## monoclinic I6K2RbTl3 (space group C2/m)
PBEsol results
CBM effective mass: 0.39 m_e